Relaxed structures from a DFT study of Ge on In's site next to Zn on In's site in In2O3 (Ia-3); on the In site with 6 O at a mean 2.18 Å and the In site with 6 O at a mean 2.19 Å

They can include metastable forms, forms that only their symmetry keeps from distorting, and reference structures, such as a clean host or a free molecule. Many lattices were held, and may come from another functional. Learned potentials proposed many of the starting structures, and made any amorphous part.

A supercell with the defect (1 Ge, 62 In, 96 O and 1 Zn atoms, charge +1, net moment 1 μB), relaxed in HSE06:
160
Lattice="0 -10.157 -10.157 0 -10.157 10.157 -10.157 0 10.157" pbc="T T T"
In -2.147 -10.175 -7.655
O -0.954 -11.578 -6.482
O -1.409 -8.816 -6.098
In -2.518 -12.369 -5.1
In -5.027 -10.186 -5.099
O -1.411 -13.903 -4.112
O -3.652 -8.811 -4.116
O -4.078 -11.584 -3.752
O -1.333 -11.135 -3.688
O -0.969 -6.504 -3.74
In -2.191 -15.259 -2.537
In -2.864 -10.161 -2.547
In -2.184 -5.073 -2.549
In -5.098 -12.674 -2.225
O -6.497 -11.016 -1.552
O -3.738 -14.26 -1.43
O -0.971 -13.844 -1.353
O -1.331 -9.19 -1.426
O -0.954 -3.652 -1.361
O -4.073 -8.728 -1.343
O -1.418 -16.641 -0.968
O -3.704 -11.494 -0.986
O -1.41 -6.414 -0.97
In -7.681 -12.254 -0.087
Ge 0.001 -20.287 -0.013
In -5.084 -15.214 -0.007
In -0.008 -15.247 0.003
In -2.551 -13.036 -0.014
In -5.101 -10.127 -0.038
In -2.523 -7.956 0.009
In -5.08 -5.074 0.009
In -2.516 -2.865 -0.032
O -1.277 -1.241 0.792
O -3.654 -16.585 0.975
O -1.43 -11.499 0.954
O -6.486 -8.794 0.955
O -3.645 -6.41 0.973
O -0.827 -19.027 1.265
O -4.127 -13.798 1.332
O -6.124 -11.556 1.285
O -8.914 -10.937 1.276
O -0.962 -8.733 1.347
O -4.091 -3.638 1.332
O -1.359 -14.263 1.406
O -3.737 -9.187 1.41
O -6.43 -6.048 1.428
O -1.341 -4.041 1.407
In -0.012 -12.697 2.193
In -5.066 -7.608 2.196
In -2.886 -15.23 2.534
In -2.198 -10.156 2.539
In -7.288 -10.122 2.502
In -2.874 -5.062 2.533
In -5.105 -12.686 2.855
In -10.132 -7.634 2.874
In -0.01 -7.607 2.882
In -5.081 -2.55 2.88
O -1.34 -16.217 3.642
O -3.754 -11.129 3.643
O -3.703 -0.984 3.624
O -4.11 -16.663 3.738
O -6.424 -14.273 3.659
O -9.187 -13.799 3.711
O -0.98 -11.573 3.731
O -8.802 -9.196 3.663
O -6.051 -8.734 3.726
O -4.098 -6.497 3.737
O -1.343 -6.038 3.653
O -6.425 -4.096 3.663
O -3.672 -13.894 4.09
O -6.523 -11.5 4.064
O -1.409 -8.812 4.117
O -8.734 -6.426 4.115
O -3.653 -3.738 4.102
In -2.525 -17.434 5.063
In -5.078 -15.249 5.07
In -7.616 -13.05 5.072
In -2.556 -12.355 5.065
In -10.142 -10.162 5.07
In -5.085 -10.159 5.073
In -7.609 -7.959 5.085
In -2.538 -7.281 5.083
In -5.078 -5.083 5.073
In -0.002 -5.082 5.079
In -7.632 -2.865 5.101
O -1.427 -13.882 6.043
O -8.729 -11.513 6.046
O -6.486 -16.676 6.074
O -3.65 -8.828 6.067
O -6.491 -6.423 6.058
O -6.058 -13.864 6.422
O -4.133 -11.594 6.422
O -9.184 -8.743 6.425
O -0.955 -6.539 6.44
O -6.047 -3.657 6.412
O -3.727 -16.2 6.49
O -8.807 -14.288 6.499
O -1.379 -11.111 6.488
O -6.417 -9.189 6.502
O -3.728 -6.055 6.499
O -8.825 -4.1 6.518
O -6.36 -19.45 6.647
In -5.02 -17.744 7.316
In -10.148 -12.709 7.272
In -0.022 -12.653 7.28
In -5.068 -7.619 7.279
In -7.279 -15.265 7.633
In -7.96 -10.159 7.62
In -2.891 -10.188 7.64
In -7.274 -5.068 7.612
In -10.153 -17.84 8.007
In -5.092 -12.713 7.962
In -10.147 -7.613 7.964
O -8.808 -16.262 8.749
O -3.728 -14.268 8.731
O -6.423 -11.123 8.748
O -8.803 -6.042 8.746
O -6.054 -16.665 8.833
O -9.19 -11.58 8.81
O -4.073 -8.743 8.823
O -6.041 -6.483 8.818
O -1.283 -9.362 8.882
O -9.368 -1.245 8.9
O -6.507 -13.895 9.187
O -3.677 -11.511 9.202
O -8.719 -8.808 9.2
O -6.52 -3.662 9.165
O -8.946 -19.027 9.426
In -10.15 -5.056 10.146
In -7.655 -17.452 10.189
In -7.622 -12.351 10.162
In -10.153 -10.157 10.158
In -5.08 -10.159 10.174
In -2.522 -7.994 10.181
In -7.612 -7.263 10.165
O -8.746 -13.89 11.123
O -8.728 -3.654 11.098
O -6.48 -8.8 11.178
O -9.205 -16.636 11.522
O -6.054 -11.569 11.513
O -9.191 -6.459 11.507
O -8.815 -11.122 11.587
O -3.697 -9.184 11.595
O -6.425 -6.032 11.575
In -10.125 -2.498 12.297
In -5.081 -7.609 12.374
In -7.963 -15.224 12.706
In -7.281 -10.166 12.723
In -7.968 -5.052 12.685
O -8.821 -9.184 13.838
O -9.189 -13.808 13.895
O -6.066 -8.732 13.983
O -6.488 -11.495 14.28
O -8.741 -6.414 14.266
In -10.156 -15.23 15.236
In -10.153 -10.166 15.263
In -7.684 -7.959 15.256
O -8.766 -11.511 16.25
O -9.116 -8.777 16.664
Zn -8.097 -10.208 17.783
